| Crystal | Space group | System | Method | Remark | ²⁹Si isotropic hyperfine coupling constant [MHz] | Anisotropic ²⁹Si hyperfine constant b (A∥ = a + 2b) [MHz] |
|---|---|---|---|---|---|---|
| c-silicon | - | platinum–oxygen complex (Pt_Si–O_i), charge +1, spin 1/2, about Cs symmetry, nucleus: Si with 3 Si at 2.36 to 2.39 Å and 1 Pt at 2.37 Å, 2.37 Å from the atom with the most spin, mean of 2 alike | r2SCAN on HSE06 geometries | probably depends on the cell's size; the isotropic part lacks core polarization | -14.0 | -8.00 |
| α-quartz silicon dioxide | - | copper replacing silicon, charge -2, spin 1/2, about C2 symmetry, nucleus: Si with 4 O at 1.55 to 1.65 Å, 3.12 Å from the atom with the most spin, mean of 2 alike | r2SCAN on HSE06 geometries | the isotropic part lacks core polarization | 2.89 | 0.64 |
| β-silicon nitride | - | magnesium replacing silicon, charge 0, spin 1, about Cs symmetry, nucleus: Si with 4 N at 1.65 to 1.77 Å, 3.56 Å from the atom with the most spin, mean of 2 alike | DD-PBE0 on HSE06 geometries | the isotropic part lacks core polarization | 2.53 | -0.19 |
| 3C-SiC | F-43m | O on C's site next to a vacancy of C, 3C polytype, charge +1, spin 1/2, about Cs symmetry, nucleus: Si with 3 C at 1.87 to 1.91 Å and 1 Si at 2.63 Å, with the most spin, mean of 2 alike | r2SCAN on HSE06 geometries | the isotropic part lacks core polarization | -231 | -28.8 |
| sinoite (disilicon dinitride oxide) | - | oxygen divacancy (V_O–V_O), charge -1, spin 1/2, about Cs symmetry, nucleus: Si with 1 O at 1.64 Å and 3 N at 1.72 to 1.73 Å, 3.07 Å from the atom with the most spin, mean of 2 alike | HSE06 | the isotropic part lacks core polarization | -58.1 | -2.32 |
| zinc blende Si0.5Ge0.5 | - | hydrogen at an interstitial site, an ordered alloy, charge 0, spin 1/2, about C3v symmetry, nucleus: Si with 4 Ge at 2.40 to 2.41 Å, 6.11 Å from the atom with the most spin, mean of 3 alike | PBEsol on HSE06 geometries | this charge is never the stable one; probably depends on the cell's size; sensitive to the k-mesh; the isotropic part lacks core polarization | -1.52 | -1.04 |